Simulation summary

clean TiN(100) slab versus an a-Si3N4 slab with mixed termination (4.3 NH2 + 4.3 NH per nm²), initial uptake of RuO4 after the inhibitor 1,3-dimethylimidazol-2-ylidene (100 Pa; a layer with a one-molecule gap in each cell wherever it stays), precursor pressure at the surface 10 Pa / transition-state theory on rev-vdW-DF2//r2SCAN+rVV10 (no better than guessing on published processes) (remark: this method missed its lab check on sticking probabilities; first steps on ideal surfaces, not a film's selectivity; one patch of a glass that a learned potential made; the limits are for a further step that takes 1 s or no time; the slab has a lower form; this approach missed its lab check on selectivity; uptake on TiN(100) may be too high) / lower limit of log10 of the uptake rate on TiN(100) over that on Si3N4 (350 °C) 7.8 / upper limit of log10 of the uptake rate on TiN(100) over that on Si3N4 (350 °C) 10.1